Computed values

* Cl⁺ fragment ion production via e⁻ + HfCl(OH)₂ → Hf(OH)₂ + Cl⁺ + 2e⁻ in the gas phase: ωB97M-V//ωB97X-D3(BJ) (remark: not checked against measurements) thermochemical threshold at 0 K 18.02 eV
* the gas-phase abstraction Ti(N(CH3)2)4 + H → Ti(CH3NCH2)(N(CH3)2)3 + H2: ωB97X-D3(BJ) ΔrS(298 K, 1 bar) 32.9 J/(mol K), zero-point energy difference (products minus reactants) -8.0 kJ mol⁻¹